Calculations on LiTlMg2Cl6 (space group C2/c) with r²SCAN+rVV10 yield an atomic volume of 27.4 Å3/atom.